Computed values

## a free-standing (-111) film of 3 cation layers cut from monoclinic (P21/c) HfO2, in-plane lattice relaxed, with areas as cut, bare
r2SCAN+rVV10 results
remark: not checked against measurements
lower principal in-plane strain from the bulk's lattice (positive if tensile): -2.27 %
higher principal in-plane strain from the bulk's lattice (positive if tensile): -0.57 %
energy gained by relaxing the in-plane lattice: 23.3 meV per cation